Crystal	Symmetry	System	Theory	Result
CaIrIn2	Cmcm	-	GGA-PBEsol	reflectance at 589 nm 50.27 %; refractive index at 589 nm 2.691; extinction coefficient at 589 nm 2.832; refractive index at 193 nm 1.212; extinction coefficient at 193 nm 1.956
FeMgLiO3	Imm2	+1.5% uniaxial strain along [001], other dimensions held	HSE	computed band gap 3.4 eV